We ran r²SCAN on the Rh<sub>2</sub>MnSb (101) surface (I4/mmm, no. 139) (outermost layer Rh, subsurface Sb and, on the other side, outermost layer Mn, subsurface Rh) and found that its mean surface energy is 1.55 J/m² and its mean tensile surface stress averaged over directions is 1.6 N/m.
When the LaNiRuB<sub>2</sub> (101) surface (I-4m2, no. 119) (outermost layer B, subsurface Ru and, on the other side, outermost layer B, subsurface Ni) is calculated with r²SCAN, the mean surface energy is 2.05 J/m² and the mean tensile surface stress averaged over directions is 0.8 N/m.
When the (10-10) surface of La5Sn3 (P63/mcm) (ending in LaSn over La and, on the other side, ending in La over La and Sn) is calculated with r²SCAN, the mean surface energy is 0.82 J/m² and the mean tensile surface stress averaged over directions is 0.6 N/m.
When the TmPt<sub>2</sub>Si<sub>2</sub> (001) surface (I4/mmm, no. 139) (outermost layer Tm, subsurface Si and, on the other side, outermost layer Si, subsurface 2 Pt) is calculated with r²SCAN, the mean surface energy is 1.73 J/m² and the mean tensile surface stress averaged over directions is 0.0 N/m.
We ran r²SCAN on the MnPt<sub>4</sub>Zn<sub>3</sub> (101) surface (I4/mmm, no. 139) (outermost layer Zn, subsurface Pt, Zn, Pt and Mn and, on the other side, outermost layer Pt, subsurface Zn, Pt and Mn) and found that its mean surface energy is 1.94 J/m² and its mean tensile surface stress averaged over directions is 1.7 N/m.
We ran r²SCAN on the ordered LaNiSb<sub>0.5</sub>As<sub>0.5</sub> (0001) surface (P-6m2, no. 187) (outermost layer a half layer of La, subsurface NiAs and, on the other side, outermost layer a half layer of La, subsurface NiSb) and found that its mean surface energy is 1.35 J/m² and its mean tensile surface stress averaged over directions is 0.0 N/m.
We ran r²SCAN on the (10-14) surface of MgHgS2 (R3m) (ending in half a plane of MgHg over S) and found that its mean surface energy is 0.56 J/m² and its mean tensile surface stress averaged over directions is -0.7 N/m.
When the Cu<sub>3</sub>FeS<sub>4</sub> (112) surface (I-42m, no. 121) (outermost layer 0.5 S (out of 4 S), subsurface Cu<sub>3</sub>Fe and, on the other side, outermost layer 3.5 S (out of 4 S), subsurface Cu<sub>3</sub>Fe) is calculated with r²SCAN, the mean surface energy is 0.62 J/m² and the mean tensile surface stress averaged over directions is -0.7 N/m.
We ran r²SCAN on the (100) surface of Zr2Co6B (Fm-3m) (ending in Co over 2 Zr and, on the other side, ending in Co4B over Co) and found that its mean surface energy is 2.54 J/m² and its mean tensile surface stress averaged over directions is 2.9 N/m.
We ran r²SCAN on the Ba<sub>2</sub>MnIr<sub>3</sub>O<sub>12</sub> (10-11) surface (R-3m, no. 166) (outermost layer O, subsurface 0.5 O (out of 2 O) and Ba and, on the other side, outermost layer 1.5 O (out of 2 O), subsurface 3 O) and found that its mean surface energy is 1.06 J/m² and its mean tensile surface stress averaged over directions is -0.1 N/m.
We ran r²SCAN on the Y<sub>2</sub>AuIn (100) surface (P4/mmm, no. 123) (outermost layer 2 Y, subsurface AuIn and, on the other side, outermost layer AuIn, subsurface 2 Y) and found that its mean surface energy is 1.34 J/m² and its mean tensile surface stress averaged over directions is 0.6 N/m.
When the ordered CdTe<sub>0.75</sub>Se<sub>0.25</sub> (10-116) surface (R3m, no. 160) (outermost layer Cd<sub>4</sub>Te<sub>3</sub>Se, subsurface Cd<sub>4</sub>Te<sub>3</sub>Se) is calculated with r2SCAN+rVV10, the mean surface energy is 0.38 J/m² and the mean tensile surface stress averaged over directions is 0.3 N/m.